First-principles data

Compound & Space group & Case & lab value & Method & Result \\
\hline
Li₂PdGa & F-43m, no. 216 & (110)-oriented surface & - & r2SCAN+rVV10 & surface formation energy 1.12 J/m^2 \\
TlBiO₂ & P2/c, no. 13 & - & - & DD-r2SCANH with spin-orbit coupling & excess of the smallest direct bandgap over the fundamental bandgap at the DD-r2SCANH level 0.06 eV \\
CaPt & Pm-3m & (211) surface & - & r2SCAN & surface formation energy 0.99 J/m^2 \\
RhCuAs₄ & P2/m, no. 10 & - & - & r2SCAN+rVV10 & E_f -0.22 eV per atom \\
BaSrSb & I4/mmm, no. 139 & - & - & r2SCAN+rVV10 & total magnetic moment per atom 0.00 μB per atom \\
Pd₅SbP & P4/mmm, no. 123 & - & - & r2SCAN & volume 15.8 Å3/atom \\
GaRuCl₅ & C2/c, no. 15 & - & - & r2SCAN & calculated E_gap 1.13 eV \\
AcAl₁₁GeO₁₇N₂ & Cmc2₁, no. 36 & - & - & PBEsol & E_f -2.83 eV per atom \\
BaScSnSe & Cmcm, no. 63 & - & - & r2SCAN & D_calc 5.33 g cm⁻³; atomisation energy per atom 4.36 eV per atom; total DOS at the Fermi energy 0.401 per eV per atom \\
neodymium dioxymonocyanamide & P6₃/mmc, no. 194 & - & - & r2SCAN & E_f -2.28 eV per atom \\
Nb₂MoGaN & Cmcm, no. 63 & - & - & r2SCAN & E_f -0.61 eV per atom \\
YNiIn & P-62m, no. 189 & - & - & r2SCAN & volume 20.0 Å3/atom \\
Cs3GaSe3 & P21/c & - & - & r2SCAN+rVV10 & total magnetic moment per atom 0.00 μB per atom \\
SrZnCl4 & I41/a & ion: Mn2+ & - & r2SCAN+U, scaled to measurement & Mn²⁺ emission energy (r2SCAN+U) 2.35 eV \\
CrB-type vanadium monoboride & - & - & density 5.62 g/cm³ (X-ray density) & r2SCAN & D_calc 5.72 g cm⁻³; energy relative to competing phases -56 meV per atom; atomisation energy per atom 6.35 eV per atom; total DOS at the Fermi energy 0.28 per eV per atom \\
negatively charged NV center in diamond at a strain of (−0.3%, −0.3%, 0%) & - & - & - & PBE & radiative lifetime 28.1 ns \\